Computed values

We ran PBEsol on the band of the umbrella of CH3 bonded to Si (6 modes per cell) on amorphous SiO2 with 4.1 Si-CH3 per nm² (1.5 nm² cell) (remark: such values missed their lab check in r2SCAN+rVV10; one small patch, and a learned potential made the glass) and found that its intensity-weighted average harmonic wavenumber is 1215 cm⁻¹.

When the band of the Al-O stretch of OH bonded to two Al (mixed with the motion of the slab's own bonds; one mode per cell) at the reacting site before the step O-HfCl3* + H2O → O-HfCl2(OH)* + HCl (earlier: HfCl4 binds at O-H and loses Cl as HCl) on hydroxylated α-Al2O3(0001), with 15.3 bridging OH per nm² (1.4 nm² cell) is calculated with PBEsol (remark: such values missed their lab check in r2SCAN+rVV10; less sure, as it couples to atoms that were held), the harmonic frequency is 674 cm⁻¹.

We ran PBEsol on the band of the Si-H stretch of SiH bonded to two Cl and Ge (one mode per cell) at the reacting site after the step SiH2Cl2(g) → SiHCl2* + H* (at two bonded surface atoms (bare Ge and bare Ge)) on otherwise H-covered Si(110) (1.3 nm² cell) (remark: the product may have lower forms) and found that its harmonic frequency is 2163 cm⁻¹.

We ran r²SCAN+rVV10 on the band of the bend of OH bonded to Hf (the higher in wavenumber of 2 such; one mode per cell) at the reacting site after the step O-H* + HfI4 → O-HfI3* + HI on hydroxyl-terminated monoclinic HfO2(-111) with 2.3 terminal and 2.3 bridged OH per nm² (1.3 nm² cell) (remark: such values missed their lab check in r2SCAN+rVV10; the product may have lower forms) and found that its harmonic frequency is 709 cm⁻¹ and its vibrational wavenumber in the harmonic approximation with hydrogen exchanged for deuterium is 548 cm⁻¹.

We ran r²SCAN+rVV10 on the band of the N-H stretch of hydrogen-bonded NH2 bonded to two Si (the lower in wavenumber of 2 such; one mode per cell) at the reacting site before the step N-MoCl4* + NH3 → N-MoCl3(NH2)* + HCl (earlier: MoCl5 binds at N-H and loses Cl as HCl; one surface proton had also moved) on β-phase Si3N4 (0001) surface with areal densities of 6.0 NH2/nm² and 6.0 NH/nm² (1.5 nm² cell) (remark: such values missed their lab check in r2SCAN+rVV10) and found that its harmonic frequency is 2914 cm⁻¹ and its vibrational wavenumber in the harmonic approximation with hydrogen exchanged for deuterium is 2130 cm⁻¹.